* Na2KP (Pmmn), (010)-oriented surface, 16.0 Å film: HSE calculated electronic band gap 0.91 eV
* Fe4TaHf5 (P4/mmm), (110)-oriented surface, 8.8 Å film: HSE (remark: doubtful: it includes the strain energy of another functional's geometry) E_surf 2.64 J m⁻²
* Ag2BaGeS4 (I222), (010)-oriented surface, 10.3 Å film: HISS calculated direct band gap 2.652 eV
* CuC2N3 (Cmcm), cobalt substituting for copper, 1 in 8: r2SCAN+D3(BJ) lattice parameter along the a axis 3.394 Å, cell parameter along the b axis 5.783 Å, lattice parameter c 15.49 Å, doped-site bond distance d_avg, averaged over the 2 nearest neighbours 1.843 Å, change in average atomic volume -1.339 %
* Li2Ba2SbBi (P-6m2), (11-20)-oriented surface, 9.8 Å film: HSE mean nearest-neighbour distance 2.977 Å, film thickness (nucleus to nucleus) 7.478 Å, separation of the closest pair of atoms 2.645 Å
* Ag2ScY3 (P4/mmm), (101)-oriented surface, 17.0 Å film: HSE near-Fermi-level density of states (DOS, window half-width ≈ 0.2 eV) 0.709 states/eV per atom
* CdSiN2 (I-42d), antimony substituting for silicon, 1 in 8: mBEEF (remark: doubtful: it includes the strain energy of another functional's geometry) substitutional energy 5.73 eV
* BiTe2Br4 (P-1), 2D sheet, 1 layer: DFT-LDA ionisation energy 6.44 eV
* cinnabar-type CdTe, bismuth substituting for tellurium, 1 in 12: GGA-PBEsol lattice parameter along the a axis 4.558 Å, lattice parameter c 10.18 Å, doped-site bond distance d_avg, averaged over the 4 nearest neighbours 2.831 Å, change in average atomic volume 0.527 %
* D022 Al3Ta (I4/mmm), lithium substituting for aluminum (site 1 of 2), 1 in 27: OFR2 (remark: doubtful: it includes the strain energy of another functional's geometry) substitutional energy 0.74 eV
* alpha-Ti (P63/mmc): DFT-LDA near-Fermi-level density of states (DOS, window half-width ≈ 0.2 eV) 1.239 states/eV per atom, average Fermi velocity 2.541 10⁵ m/s
* NiY2As2 (P6_3/mmc), (11-20)-oriented surface, 4.0 Å film: HSE calculated electronic band gap 1.25 eV
* Pd5Mo (Cmmm), (010)-oriented surface, 17.4 Å film: HSE electron work function 4.45 eV
* Sc2TeSe (R3m), iodine substituting for tellurium, 14.3% I: HSE near-Fermi-level density of states (DOS, window half-width ≈ 0.4 eV) 0.444 states/eV per atom
* V2Se (P4/nmm), sheet, 1 layer: rVV10 near-Fermi-level density of states (DOS, window half-width ≈ 0.2 eV) 0.891 states/eV per atom
* Al3RhSc2YSi2 (Amm2), neutral aluminum on the yttrium site, 36-atom cell, from the pure elements: PET-OMAD-S (machine-learned potential) energy of formation 2.06 eV
* KGa (Pnma), (001) surface, 12.7 Å film: mTASK electron work function 1.25 eV
* CuAg4 (P4/nmm), (100)-oriented surface, 11.4 Å film: r2SCAN+D3(BJ) E_surf 1.55 J m⁻²
* Ga5Rh2 (C2/c): GGA-PBEsol volume 15.6 Å³/atom
* CrBaS3 (P6_3/mmc): PBEsol+SOC near-Fermi-level density of states (DOS, window half-width ≈ 0.2 eV) 0.689 states/eV per atom, largest local spin magnetic moment μ_spin 1.781 Bohr magnetons, maximum absolute local orbital moment 0.030 Bohr magnetons
* Ag4Au, slab cut parallel to the (10-11) plane, about 10 Å thick ({733} on the underlying cubic axes), with Li for the outermost Ag: HSE electron work function 3.70 eV
* RhNb15 (Pm-3m): HISS near-Fermi-level density of states (DOS, window half-width ≈ 0.4 eV) 0.961 states/eV per atom
* GaZn2Hf2 (P4/mbm), tin substituting for gallium, 1 in 6: BEEF-vdW substitutional energy 0.40 eV
* Al3GaIn3N7 (Cm), cadmium substituting for indium (site 1 of 3), 1 in 6: r²SCAN (remark: doubtful: the moment doesn't fit the electron count, so bands are partly filled on this k-mesh) net spin magnetization integrated over the cell 0.507 Bohr magnetons, largest local spin magnetic moment μ_spin 0.254 Bohr magnetons